Simulation summary

Compound; Case; Method; Normal kinetic energy of the F atom at 6.87 fs [eV]; Normal kinetic energy of the F atom at 15.3 fs [eV]; Normal kinetic energy of the F atom at 24.22 fs [eV]; Normal kinetic energy of the F atom at 37.98 fs [eV]; Normal kinetic energy of the F atom at 55.1 fs [eV]; Normal kinetic energy of the F atom at 71.22 fs [eV]
Cl-capped Si(111) (one Cl per first-layer Si) functionalized with 0.9 F per nm² by displacement of Cl; recoil ejection of F from the surface, single recoil event of 6.7 eV, F knocked outward at 0° to the surface normal, starting 0.46 Å below the highest atom, 1 F-Si bond to the substrate, 1.15 nm² supercell at 0 K; r2SCAN molecular dynamics; 4.95; 3.02; 1.88; 1.15; 0.81; 0.69